{"formula": "GaMoO4", "sg": "I41md", "xc": "r2SCAN+U", "m*_DOS (electrons) [m₀]": 11, "N_c at 300 K [per cm³]": 9e+20, "separation between the lowest conduction band and the next one of the same spin [eV]": 0.06, "valence-band hole effective mass [m₀]": 6.0, "hole density-of-states effective mass [m₀]": 15, "valence-band effective DOS at 300 K [per cm³]": 1.5e+21}
{"formula": "NaZn2(SeO3)2(OH)", "sg": "Pnma", "xc": "DFT (r2SCAN)", "m*_DOS (electrons) [m₀]": 1.4, "N_c at 300 K [per cm³]": 4.3e+19, "energy separation to the next conduction band [eV]": 0.03, "valence-band hole effective mass [m₀]": 4.6, "hole density-of-states effective mass [m₀]": 4.5, "valence-band effective DOS at 300 K [per cm³]": 2.4e+20}
{"formula": "CsCdRhBr6", "sg": "P312", "xc": "r2SCAN+rVV10", "m*_DOS (electrons) [m₀]": 12, "N_c at 300 K [per cm³]": 1e+21, "energy separation to the next conduction band [eV]": 0.02, "valence-band hole effective mass [m₀]": 9.1, "hole density-of-states effective mass [m₀]": 11, "valence-band effective DOS at 300 K [per cm³]": 9.7e+20}
{"formula": "C15H18N2O4S", "sg": "P-1", "xc": "r2SCAN+rVV10", "m*_DOS (electrons) [m₀]": 8.0, "N_c at 300 K [per cm³]": 5.6e+20, "energy separation to the next conduction band [eV]": 0.08, "valence-band hole effective mass [m₀]": 22, "hole density-of-states effective mass [m₀]": 13, "valence-band effective DOS at 300 K [per cm³]": 1.1e+21}
{"formula": "Ca2GeSe4", "sg": "P21", "xc": "r2SCAN+rVV10", "m*_DOS (electrons) [m₀]": 0.69, "N_c at 300 K [per cm³]": 1.4e+19, "energy separation to the next conduction band [eV]": 0.28, "valence-band hole effective mass [m₀]": 1.4, "hole density-of-states effective mass [m₀]": 2.8, "valence-band effective DOS at 300 K [per cm³]": 1.2e+20}
{"formula": "Rb4La3CeS8", "sg": "R-3m", "xc": "r2SCAN+rVV10", "m*_DOS (electrons) [m₀]": 1.4, "N_c at 300 K [per cm³]": 4e+19, "separation between the lowest conduction band and the next one of the same spin [eV]": 0.00, "separation between E_c↑ and E_c↓ [eV]": 0.04, "hole density-of-states effective mass [m₀]": 16, "valence-band effective DOS at 300 K [per cm³]": 1.6e+21}
{"formula": "CoSc2IO8", "sg": "Cmmm", "xc": "DFT (r2SCAN)", "m*_DOS (electrons) [m₀]": 15, "N_c at 300 K [per cm³]": 1.4e+21, "separation between the lowest conduction band and the next one of the same spin [eV]": 0.14, "valence-band hole effective mass [m₀]": 7.6, "hole density-of-states effective mass [m₀]": 13, "valence-band effective DOS at 300 K [per cm³]": 1.2e+21}
{"formula": "Rb3NpPu2S6", "sg": "C2/m", "xc": "r2SCAN+rVV10", "m*_DOS (electrons) [m₀]": 6.9, "N_c at 300 K [per cm³]": 4.5e+20, "separation between the lowest conduction band and the next one of the same spin [eV]": 0.04, "separation between E_c↑ and E_c↓ [eV]": 0.85, "valence-band hole effective mass [m₀]": 2.0, "hole density-of-states effective mass [m₀]": 1.8}